Simulation summary

Crystal & Space group & Case & Theory & Remark & Result \\
\hline
Sr2Ag & I4/mmm & - & WC & doubtful & density of states within about 0.2 eV of the Fermi level 0.969 states/eV per atom \\
HfW₂VC₄ & No. 123 & - & TM & - & density of states within about 0.2 eV of the Fermi level 0.444 states/eV per atom \\
Ti₂V₃C₄ & No. 12 & at 12 GPa & SOGGA & - & density of states within about 0.2 eV of the Fermi level 0.390 states/eV per atom \\
VNb2TaC4 & Pmm2 & on the lattice of TiNb2TaC4 & HSE06 & - & density of states within about 0.2 eV of the Fermi level 0.332 states/eV per atom \\
V₄C₃ & No. 166 & - & HSE12s & - & density of states within about 0.2 eV of the Fermi level 0.380 states/eV per atom \\
TiAl₂ & No. 180 & same cell size and shape as TiSi₂ & PBEsol & - & density of states within about 0.2 eV of the Fermi level 1.258 states/eV per atom \\
TaVGe & No. 74 & - & r2SCAN & - & density of states within about 0.2 eV of the Fermi level 0.646 states/eV per atom \\
Y₄ZnAl₃ & No. 123 & - & LDA (VWN) & - & density of states within about 0.2 eV of the Fermi level 0.520 states/eV per atom \\
LuRuSn & No. 129 & - & BEEF-vdW & - & density of states within about 0.2 eV of the Fermi level 0.660 states/eV per atom \\
Sc4Se3S & Pm-3m & - & HSE06 & doubtful: the k-mesh, or the interpolation on it, may be too coarse & density of states within about 0.2 eV of the Fermi level 0.598 states/eV per atom \\
HfV2S4Se2 & P-3m1 & - & rVV10 & - & density of states within about 0.2 eV of the Fermi level 0.399 states/eV per atom; spin polarisation near the Fermi level 82.85 %; shear modulus (Hill average) 23.78 GPa; Young's modulus (Hill average) 59.66 GPa; elastic constant C11 118.4 GPa; elastic constant C12 34.74 GPa \\
MoSi2-type Au₂Al & No. 139 & -1% biaxial strain parallel to (001) & SOGGA & - & density of states within about 0.2 eV of the Fermi level 0.231 states/eV per atom; mean Fermi velocity 11.57 10⁵ m/s; energy relative to the unstrained cell 1.802 meV/atom; mean in-plane stress, positive in tension -1.704 GPa \\